compound	case	functional	remark	¹⁷O quadrupolar coupling constant C_Q [MHz]
low-density a-InGaZnO₄ (ρ = 5.24 g/cm³)	O atom (bonded to 1 In and 2 Ga at 1.85 to 2.18 Å), defect-free, melt-quenched sample 3	r2SCAN with semicore states	such values missed their lab check; a learned potential made the glass	4.33